{"formula": "scandium trialuminide", "sg": "Pm-3m, no. 221", "case": "randomly distributed Al vacancies, defect-to-lattice-site ratio 2.9:100, corresponding to 4% of the aluminum positions", "xc": "DFT (PBEsol)", "typical Sc–Sc NN distance [Å]": 4.05, "typical nearest-neighbor distance from Sc to Al [Å]": 2.87, "typical Al–Al NN distance [Å]": 2.86}
{"formula": "Al2Sc", "sg": "Fd-3m, no. 227", "case": "randomly distributed Sc vacancies, defect-to-lattice-site ratio 5.9:100, corresponding to 18% of the scandium positions", "xc": "DFT (PBEsol)", "typical Sc–Sc NN distance [Å]": 3.28, "typical nearest-neighbor distance from Sc to Al [Å]": 3.06, "typical Al–Al NN distance [Å]": 2.64}